1. bare Ir(111), reaction ZnEt* → Zn* + Et* (further dissociation; following ZnEt2 → ZnEt* + Et*; the grafted Zn is bonded to three Ir of the surface), 1.02 nm² cell: rev-vdW-DF2//r2SCAN+rVV10 (remark: not checked against measurements) barrier height 0.36 eV, activation energy of the reverse reaction 0.27 eV
2. a-SiO2 (4.1 OH/nm²), HfCl4 adsorbed on a full inhibitor layer of HCOOH (bound by HCOOH + OH* → CHO2* + H2O; 4.1 per nm²), less one molecule per cell,, surface cell area 1.45 nm²: rev-vdW-DF2//r2SCAN+rVV10 (remark: not checked against measurements; one patch of a glass that a learned potential made; the slab has a lower form) energy change on adsorption of the intact molecule (negative if bound) -0.89 eV
3. amorphous InGaZnO4 quenched at 270 K/ps, Ga atom (bonded to 4 O; 3.51 Å from the defect) at interstitial H (charge -1; as a hydroxyl; nearest metals Ga at 2.5 Å, Ga at 2.6 Å, Zn at 2.6 Å, In at 2.7 Å and Ga at 2.8 Å): r2SCAN (remark: not checked against measurements; a learned potential made the glass; it may ionize in a larger cell; metals trap two of the electrons, and in HSE06 such forms are almost never as stable as charge +1; includes a lasting rearrangement of the glass; without the cell's charged background, about 0.2 eV higher per unit of positive charge; with the core hole its sign may differ) Ga 1s BE shift (initial state only) vs. mean Ga BE of the defect-free film 0.02 eV, Ga 1s binding energy shift without final-state effects, relative to the same atom in the absence of the defect -0.10 eV
4. In_B–V_N complex in free-standing monolayer h-BN: rev-vdW-DF2 (remark: such values missed their lab check) E(1+/0) - E_VBM 0.88 eV, (+1/0) charge transition level relative to the vacuum level -5.09 eV, E(0/1−) - E_VBM 2.51 eV, (0/-1) charge transition level relative to the vacuum level -3.46 eV
5. alpha-aluminum(III) oxide, point defect N_i, charge +2, spin 1/2, about C1 symmetry, nucleus: O with 4 Al at 1.87 to 2.00 Å, 2.32 Å from the atom with the most spin: HSE06 (remark: a lower, rearranged state exists) ¹⁷O A-tensor eigenvalue of smallest magnitude -4.17 MHz, ¹⁷O HFC principal value Aii (second largest in magnitude) -4.23 MHz, ¹⁷O principal hyperfine coupling constant (largest in magnitude) -31.9 MHz, core-polarisation term of the isotropic ¹⁷O HFCC 7.12 MHz
6. amorphous In-Zn-O with In:Zn = 1:5, O atom (of a hydroxyl; neighbours Zn at 2.04 Å (which has 5 O), In at 2.14 Å (5 O), Zn at 2.14 Å (4 O); H at 1.017 Å; 1.02 Å from the defect) at interstitial H (charge -1; as a hydroxyl; nearest metals Zn at 2.3 Å, Zn at 2.3 Å, In at 2.5 Å, Zn at 2.6 Å and Zn at 2.6 Å): LAK on r2SCAN geometries (remark: such values missed their lab check; a learned potential made the glass; it may ionize in a larger cell; metals trap two of the electrons, and in HSE06 such forms are almost never as stable as charge +1; includes a lasting rearrangement of the glass; the sign means little, as η is near 1) nuclear quadrupole coupling constant C_Q of ¹⁷O -3.53 MHz, asymmetry parameter of the nuclear quadrupole interaction 0.70
7. amorphous In-Ga oxide (In:Ga = 1:2), O atom (bonded to 1 In and 2 Ga; 3.96 Å from the defect) at interstitial H (charge -1; as a hydroxyl; nearest metals Ga at 2.3 Å, Ga at 2.5 Å, In at 2.7 Å, Ga at 2.9 Å and In at 3.1 Å): r2SCAN (remark: not checked against measurements; a learned potential made the glass; metals trap two of the electrons, and in HSE06 such forms are almost never as stable as charge +1; without the cell's charged background, about 0.2 eV higher per unit of positive charge; with the core hole its sign may differ) O 1s BE shift (initial state only) vs. mean O BE of the defect-free film 0.27 eV, O 1s binding energy shift without final-state effects, relative to the same atom in the absence of the defect 0.07 eV
8. amorphous InGaZnO_x (In/Ga/Zn molar ratio 2/1/1), Zn atom (neighbours O at 1.87, 1.93, 1.96 and 1.99 Å; nearest metal In at 3.05 Å; 3.72 Å from the defect) at interstitial H (charge 0; as H on metal; nearest metals Zn at 1.7 Å, In at 2.1 Å, Zn at 2.6 Å, In at 2.8 Å and In at 3.0 Å): HSE06 on r2SCAN geometries (remark: a learned potential made the glass; the structure isn't a minimum in HSE06; this form is never the stable one in HSE06) local s spin magnetization inside the PAW sphere -0.001 electrons, spin-up minus spin-down p occupancy of the atom's PAW sphere 0.000 electrons, d spin density integrated over the atom's PAW sphere 0.006 electrons